DFT results

According to DFT (r2SCAN), V4ZnGaC2 (space group P-6m2) has a modulus of rigidity of 123 GPa, an E of 300 GPa, a negative ratio of transverse to axial strain of 0.22, a crystallographic density D<sub>x</sub> of 6.38 g/cm^3, a bulk modulus of 179 GPa and an A^U of 0.06.

At the DFT (r2SCAN) level, Ca2Ag3AuAl4 (space group P-4m2) shows a PDOS(E<sub>F</sub>) of calcium 3d orbitals per eV per atom of Ca of 0.45, a PDOS(E<sub>F</sub>) of silver 4d orbitals per eV per atom of Ag of 0.061, a PDOS(E<sub>F</sub>) of gold 5d orbitals per eV per atom of Au of 0.097 and a PDOS(E<sub>F</sub>) of aluminum 3p orbitals per eV per atom of Al of 0.55.

According to r2SCAN+rVV10, Sr2TeSe (space group R3m) has a modulus of rigidity of 23.6 GPa, an E of 59.2 GPa, a negative ratio of transverse to axial strain of 0.25, a crystallographic density D<sub>x</sub> of 4.68 g/cm^3, a bulk modulus of 40.1 GPa and an A^U of 0.18.

According to DFT (r2SCAN), LaMg<sub>2</sub>AuIn (space group I4mm, #107) has a distance between the nearest gold and indium atoms of 2.74 angstrom, a distance between the nearest magnesium and gold atoms of 2.74 angstrom and a distance between the nearest lanthanum and indium atoms of 3.44 angstrom.